Computed values

CH3NC(CH3)N + O → CH3C(N)NCH2 + OH reaction with all species adsorbed on Cu(111) by rev-vdW-DF2 => C-H distance in the transition state (breaking bond) 1.42 Å, H-O distance in the transition state (forming bond) 1.19 Å, magnitude of the transition state's imaginary frequency (rigid slab) 1405 cm-1, net Bader charge on the adsorbate in the transition state -1.53 e, zero-point correction to the forward barrier -0.16 eV
beta-silicon nitride, P-for-Si substitution (PSi), charge -2, spin 1/2, about C1 symmetry, nucleus: N with 2 Si at 1.64 Å, 2.45 Å from the atom with the most spin by r²SCAN on HSE06 geometries (remark: this charge is never the stable one) => quadrupole coupling eQVzz/h of ¹⁴N -1.43 MHz, net spin on the atom (in its Voronoi cell) 0.104 electrons
surface-bound SiBrI3 on (10-11)-oriented hexagonal MoSi2 with silicon termination by rev-vdW-DF2 (remark: this method missed its lab check) => adsorption energy (negative if bound) -0.73 eV, formation energy (against HBr(g), SiH4(g), HI(g) and H2(g)) -3.47 eV
one Ar atom on free-standing monolayer 1H-MoS2 with one Mo vacancy by RPBE-D3(0) on r²SCAN+rVV10 geometries (remark: r2SCAN+rVV10 missed its lab check on the few such cases measured; a lower site may be missing; partly strain, at r2SCAN+rVV10's lattice constant) => barrier to pass through the sheet from its physisorption well 4.55 eV